{"formula": "Al6PdSr2Zn", "sg": "R-3, #148", "case": "Si at the Al position, 1 out of 24", "xc": "r2SCAN+SOC", "mean density of states in a window of roughly ±0.4 eV centred on EF [states/eV per atom]": 0.277}